orthorhombic Zr<sub>3</sub>ZnP in Cmcm by PET-MAD-S 1.6 (machine-learned potential) (remark: doubtful: it relaxed to a cell whose proportions differ from the given one's by over 8%; without LO-TO splitting) => top optical phonon 435 cm-1
rhombohedral HgCd<sub>3</sub>Se<sub>2</sub>Te<sub>2</sub> in R3m by Stillinger-Weber (force field) (remark: without LO-TO splitting) => top optical phonon 241 cm-1